Simulation summary

formula & space group & system & method & remark & result \\
\hline
titanium gallium carbide Ti3GaC & Cmcm & - & SevenNet-l3i5 (machine-learned potential) & - & Hill-averaged shear modulus GH 53.86 GPa; E_Hill 139.7 GPa; Voigt-Reuss-Hill Poisson ratio ν_VRH 0.296; longitudinal wave velocity of the polycrystalline aggregate 5.966 km s⁻¹; transverse sound velocity vt of the polycrystalline aggregate 3.209 km s⁻¹; θD^el 439.4 K \\
strontium rhodium indium arsenide Sr2Rh4InAs3 & C222 & - & PBEsol & - & DOS near EF (about ±0.4 eV) 0.591 states/eV per atom \\
Ti6Al7 intermetallic & R-3m & neutral Al antisite on the Ti site (Al_{Ti}) (16-fold site), supercell size: 52 atoms & LDA & - & DOS near EF (about ±0.4 eV) 0.659 states/eV per atom \\
yttrium gold antimonide Y5Au2Sb & I4/mcm & neutral Sb vacancy (V_{Sb}), 32-atom supercell, referenced to the pure elements & SCAN+rVV10 & doubtful: it includes the strain energy of another functional's geometry & formation energy 3.93 eV \\